CaCs2I4 (I4/mmm, #139) / DFT (r2SCAN) / energy of formation -2.0 eV per atom
AsNaO4Zn (I-4, #82) / hybrid DFT (HSE06) / calculated band gap 4.9 eV
(100)-oriented CoHfPt2 surface (I4/mmm, #139), 5.8 Å thin film / hybrid DFT (HSE06) / calculated band gap 0.0 eV
Ga2Mn5Zn (I4/mmm, #139) / DFT (r2SCAN) / density of states within about 0.2 eV of the Fermi level 0.641 states/eV per atom / spin polarisation near the Fermi level -51.39 % / largest spin moment on one atom 3.680 μB
As4GaIn4N (I-4, #82), neutral In-on-As antisite, 30-atom host supercell / DFT (r2SCAN) / calculated gap between filled and empty levels 0.000 eV
Ag2CdSnS3Se (Cm), Co substituting for Ag, 1 in 8 / DFT-PBEsol (remark: doubtful: the moment doesn't fit the electron count, so bands are partly filled on this k-mesh) / net spin moment of the cell 2.167 μB / largest spin moment on one atom 1.720 μB
AgInPd2Sc4 (R-3m, #166), neutral Pd vacancy defect, 32-atom host supercell / DFT-PBEsol / density of states within about 0.4 eV of the Fermi level 0.872 states/eV per atom
TaZnAl2 (P4/mmm) / DFT (LDA) / density of states within about 0.4 eV of the Fermi level 0.446 states/eV per atom
Mn2O6Pb (P-31m, #162) / DFT (r2SCAN) (remark: not the ground state) / lowest optical phonon at the zone centre (negative if imaginary) 136.1 cm⁻¹
IrRhY2 (Fm-3m, #225), Pt substituting for Ir, 1 of 8 replaced / r2SCAN+SOC / density of states within about 0.4 eV of the Fermi level 0.382 states/eV per atom
Al2FeMn, film with its surfaces parallel to the (110) planes, approximately 8 Å thick, with In on the outermost Al sites / PBEsol+DMFT / largest lasting moment of a d shell in the paramagnet 2.955 μB / largest instantaneous moment of a d shell 3.220 μB
ZrP2O6F2 (P-3m1) / vdW-DF2 (remark: doubtful: it relaxed to a cell whose proportions differ from the given one's by over 8%) / energy of formation -2.7 eV per atom
CrNNb (P4/nmm, #129) / MACE-MPA-0 (machine-learned potential) / energy of formation -0.8 eV per atom
HfTe6TiZr (P3m1, #156) / r2SCAN+D3(BJ) / lattice constant a 3.915 Å / lattice constant c 19.93 Å
S6Sn5 (C2/m, #12) / MACE-MPA-0 (machine-learned potential) / lowest optical phonon at the zone centre (negative if imaginary) 29.69 cm⁻¹
delafossite CoO2Pd, Sc substituting for Co, 1 of 7 replaced / DFT (LDA) (remark: doubtful: it includes the strain energy of another functional's geometry) / substitution energy -4.9 eV
ordered ZnSe0.5Te0.5 (P3m1, #156), Ga substituting for Zn (next to 1 Se and 3 Te), 1 of 18 replaced / PET-OMAD-S (machine-learned potential) / substitution energy 0.4 eV
IrLaO4 (P21/c, #14), Co substituting for Ir, 1 of 4 replaced / DFT-PBEsol (remark: doubtful: the cell isn't fully relaxed) / substitution energy 0.0 eV
W3MoS3Se5 (P3m1), neutral S vacancy (site 3 of 3), 36-atom cell / r2SCAN+D3(BJ) / mean outward shift of the defect site's first shell of neighbours -0.023 Å / largest shift of a host atom 0.061 Å
(010)-oriented K2O5Ti2 surface (C2/m, #12), 5.7 Å thin film / SevenNet-0+D3(BJ) (machine-learned potential) / surface energy 0.8 J/m²
Sc4SbTe3 (I4/mmm), (100) surface, 8.7 Å film / DFT (LDA) / work function 3.7 eV
PdAu12In6 (R-3) / DFT-PBEsol / energy of formation -0.1 eV per atom
NbS3TeW (Pmm2, #25), Al substituting for W (10-fold site), 1 of 4 replaced / DFT (LDA) / density of states within about 0.4 eV of the Fermi level 0.442 states/eV per atom
Ga2Al2As3Sb (Cm), neutral Ga vacancy (site 1 of 4), 48-atom cell, from the pure elements / PET-OMat-S+D3(BJ) (machine-learned potential) / defect formation energy 3.2 eV